r2SCAN molecular dynamics predicts that the recoil ejection of Zn from the surface of fluorinated wurtzite ZnO(0001), with 5.6 bridging F per nm² (kick along the outward normal to the Zn atom, which has 3 Zn-O and 2 Zn-F bonds to the surface and lies 1.10 Å below the highest atom, 1.08 nm² cell at 0 K) (remark: not checked against measurements) has an outward kinetic energy left to the ZnF2 once it has escaped (estimated after a recoil of 5.727 eV) of 0.05 eV, an outward kinetic energy left to the ZnF2 once it has escaped (estimated after a recoil of 5.965 eV) of 0.31 eV, an outward kinetic energy left to the ZnF2 once it has escaped (estimated after a recoil of 7.243 eV) of 1.46 eV and an outward kinetic energy left to the ZnF2 once it has escaped (estimated after a recoil of 11.89 eV) of 4.83 eV.